DFT results

* Cs₃CoBr₅ in I4/mcm, (100) surface, Cs-terminated, with 2 Br beneath, from the bulk band edges: HSE06 EA 2.3 eV
* Sn2GeF8 in C2/m, (100) surface, ending in Sn over 3 F, from the bulk band edges: HSE06 EA 2.2 eV
* CdZn4Se5 in I-4m2, (001) surface, ending in half a plane of Cd over Se, from the bulk band edges: r2SCAN EA 3.7 eV
* Ba₂SnS₄ in Ama2, (110) surface, S-terminated, with S and S beneath, from the bulk band edges: HSE06 EA 3.2 eV
* vanadium monoselenide in P6₃/mmc, (10-10) surface, Se-terminated, with 2 V beneath, from the bulk band edges: r2SCAN EA 3.9 eV
* spinel magnesium indium sulfide, (211) surface, terminated by a half-occupied layer of In₂S₄, with S beneath, from the bulk band edges: r2SCAN EA 5.3 eV
* magnesium antimonate in P4₂/mnm, (110) surface, terminated by 3 O, with Mg₂Sb₄O₆ beneath, from the bulk band edges: HSE06 EA 6.1 eV
* SrYAgSe₃ in Cmcm, (001) surface, terminated by a half-occupied layer of SrAgSe, with Se beneath, from the bulk band edges: r²SCAN+rVV10 EA 3.2 eV
* Sb₂AsS₂ in C2/m, (10-1) surface, S-terminated, with Sb and As beneath, from the bulk band edges: r²SCAN+rVV10 EA 4.7 eV
* chalcopyrite CuInS2 in I-42d, (101) surface, ending in S over In, from the bulk band edges: r2SCAN EA 5.0 eV; vs expt.: CuInS2 (chalcopyrite, I-42d): electron affinity 4.04 eV
* UV₃O₁₀ in P-1, (001) surface, O-terminated, with O beneath, from the bulk band edges: r²SCAN+U EA 6.7 eV
* scandium(III) telluride in Immm, (011) surface, Te-terminated, with Sc, Te and Sc beneath, from the bulk band edges: r²SCAN+rVV10 EA 4.8 eV